HoAuIn (P-62m)
functional: r2SCAN meta-GGA
indium 5p occupation number per atom: 2.4
occupied In 5p band centre relative to EF: -2.88 eV

Sc2RuAu (P4/mmm)
functional: r2SCAN meta-GGA
DOS at EF with SOC: 0.47 per eV per atom

TlPb2TaO6 (C2/m)
functional: r2SCAN meta-GGA
splitting of the top two valence bands: 0.30 eV

CoAuTe2 (R-3m)
functional: r2SCAN meta-GGA
μ_Co: 0.10 Bohr magnetons

Na2Sr3ThS6 (C2/m)
functional: r²SCAN+rVV10
thorium 6d occupation number per atom: 2.3
thorium 5f occupation number per atom: 0.6
occupied Th 5f band centre relative to the VBM: -0.67 eV
sulfur 3p occupation number per atom: 5.2
occupied S 3p band centre relative to the VBM: -1.02 eV

YO (Fddd)
functional: HSE06 hybrid DFT
theoretical band-gap energy: 0.00 eV

Ba2HOBr (P3m1)
functional: r²SCAN+rVV10
effective mass of electrons in the (001) plane: 1.7 mₑ
effective mass of electrons along the crystallographic c axis: 2.4 mₑ

Ta3Nb2Fe2 (I4/mmm)
functional: r2SCAN meta-GGA
theoretical band-gap energy: 0.00 eV

Ba2TiGe2O8 (P4bm)
functional: r2SCAN meta-GGA
DOS effective mass md* of the conduction band: 5.2 mₑ
effective density of states for electrons at T = 300 K: 3e+20 cm^-3
CB1–CB2 separation: 0.00 eV
hole effective mass mh*: 4.7 mₑ
hole DOS effective mass: 15 mₑ
effective valence band density of states (300 K): 1.4e+21 cm^-3

NiPd3Sb8 (R-3)
functional: r2SCAN meta-GGA
L* value: 84
redness (a*): 1
CIE b*: -1
colour coordinate C* (CIELAB): 1

NaAgSrI4 (Imma)
functional: r²SCAN+rVV10
average QTAIM charge of Na: 0.86 e
average QTAIM charge of Ag: 0.38 e
average QTAIM charge of Sr: 1.54 e
average QTAIM charge of I: -0.70 e

Ta2MoIr (P4/mmm)
functional: r2SCAN meta-GGA
imaginary part of the interband dielectric function at 0.5 eV: 42
imaginary part of the interband dielectric function at 0.75 eV: 27
imaginary part of the interband dielectric function at 1 eV: 25
imaginary part of the interband dielectric function at 1.25 eV: 29
imaginary part of the interband dielectric function at 1.5 eV: 26
imaginary part of the interband dielectric function at 2 eV: 51